Crystal & Space group & Case & Functional & Remark & Result \\
\hline
SnSb & I-4m2 & - & PBEsol & - & density of states within about 0.2 eV of the Fermi energy 0.513 states/eV per atom \\
Heusler GaMnCo2 & Fm-3m & (110) slab, slab thickness = 4.0 Å & PBEsol & - & density of states within about 0.2 eV of the Fermi energy 1.228 states/eV per atom; DOS spin polarization near EF -25.42 %; maximum site-projected spin moment 2.996 μ_B \\
SnLi & P2/m & (110) slab, slab thickness = 8.1 Å & LDA & doubtful & density of states within about 0.2 eV of the Fermi energy 0.349 states/eV per atom \\
Heusler MnCo2Ti & Fm-3m & (110) slab, slab thickness = 6.2 Å & PBE & doubtful & density of states within about 0.2 eV of the Fermi energy 0.891 states/eV per atom; DOS spin polarization near EF -15.47 %; maximum site-projected spin moment 3.402 μ_B \\
titanium monoboride & Pnma & (001) slab, slab thickness = 6.8 Å & PBE & - & density of states within about 0.2 eV of the Fermi energy 0.805 states/eV per atom \\
Ti2ZrN3 & I4/mmm & (110) slab, slab thickness = 6.5 Å & LDA & - & density of states within about 0.2 eV of the Fermi energy 0.391 states/eV per atom \\
niobium disilicide & - & (0001) slab, thickness ≈ 13 Å, Hf substituted for the outermost Nb & PBE & - & density of states within about 0.2 eV of the Fermi energy 0.572 states/eV per atom \\
AgScGe & P-62m & - & r2SCAN & - & density of states within about 0.2 eV of the Fermi energy 0.157 states/eV per atom \\